B2GP-PLYP-D3(BJ)//ωB97X-D3(BJ) run on the gas-phase dissociative electron attachment e⁻ + Sb(tBu)Cl2 → Sb(tBu)Cl + Cl⁻ (remark: not checked against measurements) finished: thermochemical onset at 0 K = -0.04 eV
r2SCAN+rVV10 run on low-cristobalite SiO2(101) (single-silanol coverage: 4.9 nm⁻²), band of the O-H stretch of weakly hydrogen-bonded OH bonded to Si (one mode per cell) at the reacting site before the step Hf-O-H* + SiMe3(NMe2) → Hf-O-SiMe3* + HNMe2 (earlier: HfCl4 binds at O-H and loses Cl as HCl, then H2O replaces the grafted group's Cl with OH, releasing HCl (three times)), supercell cross-section 1.6 nm² (remark: not checked against measurements) finished: infrared intensity I⊥ (per cell, field perpendicular to the surface plane) = 15 km/mol
hybrid DFT (HSE06) run on HfSiO4 in I41/amd, La on Hf's site, charge +1, spin 1, about C1 symmetry, nucleus: Hf with 8 O at 2.04 to 2.29 Å, 2.08 Å from the atom with the most spin, mean of 2 alike (remark: the defect's images may have set the spin's place; the isotropic part lacks core polarization) finished: isotropic component of the ¹⁷⁷Hf hyperfine tensor = -8.93 MHz, ¹⁷⁷Hf anisotropic hyperfine parameter b (A∥ = a + 2b) = -0.30 MHz
r2SCAN+rVV10 run on IrAl(110)/wz-AlN(0001)/IrAl(110) stack in short circuit, 8 cation planes thick, CsCl-type IrAl strained to fit the film, abrupt single-domain model, polarized from bottom to top, with one N vacancy in the outermost layer at the bottom interface, one per 83 Å², neutral cell, planes counted from the interface that the polarization points away from (remark: not checked against measurements; the electrode is strained by up to 5.8%; an electrode reconstructed) finished: average atoms-in-molecules (AIM) charge per cation in cation layer 1 = 2.36 e, average atoms-in-molecules (AIM) charge per cation in cation layer 2 = 2.40 e, average atoms-in-molecules (AIM) charge per cation in cation layer 3 = 2.40 e, average atoms-in-molecules (AIM) charge per cation in cation layer 4 = 2.40 e, average atoms-in-molecules (AIM) charge per cation in cation layer 5 = 2.40 e, average atoms-in-molecules (AIM) charge per cation in cation layer 6 = 2.40 e